First-principles data

HSE06 run on diamond cubic Si (space group Fd-3m), Mn on Si's site, charge 0, spin 3/2, about C3v symmetry, nucleus: Si with 4 Si at 2.36 to 2.37 Å, 5.94 Å from the atom with the most spin, mean of 6 alike (remark: may be spin-contaminated; the isotropic part lacks core polarization) finished: isotropic ²⁹Si hyperfine coupling a = 3.05 MHz, axial ²⁹Si hyperfine coupling b (A∥ = a + 2b) = 1.07 MHz
r²SCAN on HSE06 geometries run on beta-silicon nitride (space group P6_3/m), pair made of interstitial O and interstitial O (O_i–O_i), charge -1, spin 1/2, about C1 symmetry, nucleus: Si with 1 O at 1.59 Å and 3 N at 1.69 to 1.71 Å, 1.71 Å from the atom with the most spin (remark: the isotropic part lacks core polarization) finished: isotropic ²⁹Si hyperfine coupling a = 22.2 MHz, axial ²⁹Si hyperfine coupling b (A∥ = a + 2b) = -1.75 MHz
DD-PBE0 on HSE06 geometries run on 4H-silicon carbide, pair made of a missing C atom and an O substitutional on C (VC–OC), 4H polytype, charge +1, spin 1/2, on the hexagonal site of C and the quasi-cubic site of C, about Cs symmetry, nucleus: Si with 4 C at 1.88 to 1.90 Å, 3.06 Å from the atom with the most spin, mean of 2 alike (remark: the isotropic part lacks core polarization) finished: isotropic ²⁹Si hyperfine coupling a = -20.4 MHz, axial ²⁹Si hyperfine coupling b (A∥ = a + 2b) = -2.43 MHz